When O* on strained Pt(111) (ε = -4.8%) is calculated with PET-MAD (a learned potential), the O chemisorption energy at 1/4 ML is -1.70 eV, the E_ads(O) from 1/4 to 1/2 ML is -1.15 eV, the adsorption energy E_ads of the O added between 1/2 and 1 ML is 1.09 eV and the ω_⊥ of adsorbed O at θ = 1/4 ML is 513 cm^-1.